DFT results

PBEsol ΔSCF on r²SCAN+rVV10 geometries predicts that a C atom (bonded to H and 3 C; one of 3 alike) of intact adsorbed Al(iBu)3 on (101) surface of α-cristobalite SiO2 with a single-silanol density of 4.9 nm⁻² (coverage 0.61 per nm²) (remark: not checked against measurements) has a core-level C 1s binding-energy shift (relative to C bonded to H and 3 C in gaseous Al(iBu)3) of -0.66 eV.